| Compound | Symmetry | System | Functional | Remark | Result |
|---|---|---|---|---|---|
| willemite-II silicon nitride | I-43d, #220 | [001], [110] shear strain component = +2.25% | non-SCC DFTB (tight binding) | - | energy relative to the unstrained structure 2.805 meV/atom; τ 4.202 GPa |
| Pb4HfZrSn2O12 | Amm2, #38 | -0.5% equibiaxial strain in (100) | r²SCAN | doubtful: it includes the strain energy of another functional's geometry | energy relative to the unstrained structure 1.180 meV/atom |
| AuIn4 | Ccce, #68 | +1.5% biaxial (001) strain at constant perpendicular cell length | MACE-MPA-0 (machine-learned potential) | - | energy relative to the unstrained structure 3.074 meV/atom; avg. in-plane stress (+ = tension) 1.223 GPa |
| WSiC2 | P63mc, #186 | -3% equibiaxial strain in (0001) | MACE-MPA-0 (machine-learned potential) | - | energy relative to the unstrained structure 24.50 meV/atom; avg. in-plane stress (+ = tension) -12.41 GPa |
| Y2Sc3Al2InN8 | Pmm2, #25 | [100], [010] shear strain component = +1.8% | MACE-MPA-0 (machine-learned potential) | - | energy relative to the unstrained structure 1.607 meV/atom; τ 2.419 GPa |
| Zr5HfCN5 | P3m1, #156 | uniaxial strain ∥ [1-100]: +1.5% | PET-OMat-S (machine-learned potential) | - | energy relative to the unstrained structure 2.708 meV/atom; uniaxial stress (tension positive) 4.716 GPa |
| ordered Mg0.2Zn0.8O | C2/m, #12 | uniaxial strain ∥ [001]: +2.25% | r²SCAN | - | energy relative to the unstrained structure 4.049 meV/atom; uniaxial stress (tension positive) 6.054 GPa |
| TaNbAsP | Imm2, #44 | -2% equibiaxial strain in (001) | PET-MAD-S 1.6 (machine-learned potential) | - | energy relative to the unstrained structure 13.64 meV/atom; avg. in-plane stress (+ = tension) -6.666 GPa |
| rock-salt titanium nitride | Fm-3m, #225 | uniaxial strain ∥ [001]: -1.5% | GFN1-xTB (tight binding) | - | energy relative to the unstrained structure 1.631 meV/atom; uniaxial stress (tension positive) -4.214 GPa |
| BiSb3Te6 | - | isolated sheet, in-plane strain: +3%, biaxial | GGA-PBEsol | - | energy relative to the unstrained structure 12.30 meV/atom; mean in-plane 2D stress (positive = tensile) 2.005 N/m |
| ordered Al0.5In1.5O3 | R3, #146 | -2.4% equibiaxial strain in (11-20) | GGA-PBE | - | energy relative to the unstrained structure 12.40 meV/atom; avg. in-plane stress (+ = tension) -6.851 GPa |
| SnGe3O8 | Pmmm | +1.5% biaxial strain in the (001) plane | PET-MAD-S 1.6 (machine-learned potential) | - | energy relative to the unstrained structure 8.905 meV/atom; avg. in-plane stress (+ = tension) 9.130 GPa |
| Hf2Zr5CN6 | Cm | +2.4% biaxial strain in the (001) plane | PET-OMat-S (machine-learned potential) | - | energy relative to the unstrained structure 18.64 meV/atom; avg. in-plane stress (+ = tension) 10.13 GPa |
| Ta6AsP5 | P-62m, #189 | uniaxial strain ∥ [0001]: +3% | PET-OMat-S (machine-learned potential) | - | energy relative to the unstrained structure 10.88 meV/atom; uniaxial stress (tension positive) 7.503 GPa |
| HfZrO4 | P-4m2 | +3% uniaxial strain along [110], other dimensions held | GGA-PBE | - | energy relative to the unstrained structure 13.33 meV/atom; uniaxial stress (tension positive) 12.51 GPa |
| HfTiZr2S8 | C222, #21 | -1.5% equibiaxial strain in (100) | GGA-PBE | - | energy relative to the unstrained structure 2.441 meV/atom; avg. in-plane stress (+ = tension) -1.054 GPa |
| PdNiGe2 | P21/m | +1.5% biaxial strain in the (010) plane | PET-OMAD-S (machine-learned potential) | - | energy relative to the unstrained structure 1.846 meV/atom; avg. in-plane stress (+ = tension) 1.342 GPa |
| Li2SrHfGe2 | P-62m, #189 | uniaxial strain ∥ [11-20]: -2.4% | GGA-PBE | - | energy relative to the unstrained structure 3.270 meV/atom; uniaxial stress (tension positive) -2.073 GPa |
| EuSrO2 | P2/m, #10 | uniaxial strain ∥ [001]: +3.6% | PET-OMat-S (machine-learned potential) | - | energy relative to the unstrained structure 9.345 meV/atom; uniaxial stress (tension positive) 4.833 GPa |
| Y2GeSiO7 | Cm | -0.5% biaxial strain in the (010) plane | GGA-PBE | - | energy relative to the unstrained structure 0.486 meV/atom; avg. in-plane stress (+ = tension) -0.988 GPa |
| SnSSe | P-3m1, #164 | +1.5% equibiaxial strain in (0001) | PBE+D3(BJ) | - | energy relative to the unstrained structure 4.146 meV/atom; avg. in-plane stress (+ = tension) 1.800 GPa |
| wurtzite aluminum nitride | - | +1.5% biaxial (0001) strain at constant perpendicular cell length | PBE+D4 | - | energy relative to the unstrained structure 7.256 meV/atom; avg. in-plane stress (+ = tension) 7.232 GPa |
| ordered Sn0.5Si0.5O2 | Cmmm, #65 | uniaxial strain ∥ [100]: +1% | MACE-MPA-0 (machine-learned potential) | - | energy relative to the unstrained structure 1.218 meV/atom; uniaxial stress (tension positive) 3.811 GPa |
| K2FeCoSe4 | C2, #5 | +2.4% biaxial (001) strain at constant perpendicular cell length | MACE-MPA-0 (machine-learned potential) | - | energy relative to the unstrained structure 3.832 meV/atom; avg. in-plane stress (+ = tension) 0.860 GPa |
| CsRbTeI6 | F-43m, #216 | +4.5% uniaxial deformation along [001], cell otherwise fixed | PET-OMat-S (machine-learned potential) | - | energy relative to the unstrained structure 3.350 meV/atom; uniaxial stress (tension positive) 0.416 GPa |
| In3GaSbP3 | R3m, #160 | -1% equibiaxial strain in (0001) | LDA | - | energy relative to the unstrained structure 2.169 meV/atom; avg. in-plane stress (+ = tension) -1.335 GPa |
| Si2CGe | R3m, #160 | uniaxial strain ∥ [0001]: +3% | PET-OMat-S (machine-learned potential) | - | energy relative to the unstrained structure 6.609 meV/atom; uniaxial stress (tension positive) 4.401 GPa |
| IrCo5 | Cmmm, #65 | uniaxial strain ∥ [100]: -2% | MACE-MPA-0 (machine-learned potential) | - | energy relative to the unstrained structure 3.103 meV/atom; uniaxial stress (tension positive) -4.088 GPa |
| Nb6PtAu | Pm-3, #200 | -1.6% equibiaxial strain in (001) | MACE-MPA-0 (machine-learned potential) | - | energy relative to the unstrained structure 10.39 meV/atom; avg. in-plane stress (+ = tension) -6.146 GPa |
| ordered In0.75Al0.25N | Pc, #7 | +1% equibiaxial strain in (001) | r²SCAN | - | energy relative to the unstrained structure 2.286 meV/atom; avg. in-plane stress (+ = tension) 2.753 GPa |
| KYS2 | R-3m, #166 | +3% uniaxial deformation along [1-100], cell otherwise fixed | MACE-MPA-0 (machine-learned potential) | - | energy relative to the unstrained structure 6.214 meV/atom; uniaxial stress (tension positive) 2.471 GPa |
| Sc2TaNbO8 | P2, #3 | uniaxial strain ∥ [100]: +2.4% | GGA-PBEsol | - | energy relative to the unstrained structure 3.185 meV/atom; uniaxial stress (tension positive) 3.900 GPa |